Calculated properties

[HSE06-D3(BJ) on r2SCAN+rVV10 geometries] one He atom on free-standing pristine monolayer 1T-HfS2, at the transition state for passing through (remark: bonds of the sheet break open): calculated Γ–Γ electronic gap with 48 membrane atoms per supercell = 2.23 eV
[HSE06-D3//r2SCAN+rVV10] MeCHO adsorbed on diamond(100)-(2×1), with one H on each dimer atom, coverage 0.99 per nm², intact (remark: not checked against measurements): adsorption energy, negative when adsorption is favourable = -0.24 eV
[RPBE//r2SCAN+rVV10] NiAl(110) slab, initially bare, with F surface coverage of 13.0 atoms per square nanometre, reaction F(g) → F(surface), 0.92 nm² cell (remark: r2SCAN+rVV10 missed its lab check; a rebuilt layer, which a real surface needn't reach): mean differential reaction energy over the range from zero to this coverage = -4.84 eV
[transition-state theory on HSE06-D3(BJ)//r2SCAN+rVV10] amorphous Si3N4 with surface densities of 4.3 NH2 and 4.3 NH per nm², (cyclopentadienyl)trimethoxohafnium adsorbed on a full inhibitor layer of acetylacetone (enol) (bound by Hacac + NH2* → C5H7O2* + NH3; 3.4 per nm²), less one molecule per cell,, 1.16 nm² cell, gas at 10 Pa (remark: not checked against measurements; one patch of a glass that a learned potential made; the slab has a lower form; with estimated vibrations): log₁₀ of the equilibrium fractional surface coverage of the undissociated molecule at 250 °C, reactions excluded = -12.4
[r2SCAN] ZnO (P6_3mc), wurtzite structure, in shear on (0001) along [1-100], other stresses relaxed: minimum phonon frequency over q-points commensurate with a small supercell at a shear strain of 31.5% (excluding acoustic modes at Γ, imaginary given as negative) = 1.21 THz
[HSE06-D3(BJ)//r2SCAN+rVV10] InF3(01-12) surface, reaction In(C2H5)3* → In vacancy + In(C2H5)3(g) at a top In atom (originally bonded to 6 F), 1.17 nm² cell (remark: not checked against measurements; a ligand is more a radical than an anion; a state may be metastable; electrons also move or pair; its electronic state is in doubt): energy required for desorption of the etch product = 0.49 eV
[rev-vdW-DF2//r2SCAN+rVV10] Pt(MeCp)Me3 adsorbed on amorphous HfO2 with 6.7 OH per nm², coverage 0.84 per nm², intact (remark: not checked against measurements; one small patch, and a learned potential made the glass): adsorption energy, negative when adsorption is favourable = -0.86 eV
[LDA] orthorhombic Pca2_1 ZrO2 doped with Sn on 3.12% of the cation sites, with uncompensated vacancies on 1.56% of the O sites, stress-free, one quasi-random Zr31SnO63 cell, uniform polarization reversal with oxygen crossing the cation planes, through Pbcm (remark: the same calculation in r2SCAN+rVV10 missed its lab check; real films switch at far lower fields): intrinsic coercive field for forward switching, from the steepest slope of the energy path = 13.2 MV/cm, theoretical intrinsic coercivity from the steepest slope of the polarization-reversal path, backward = 13.1 MV/cm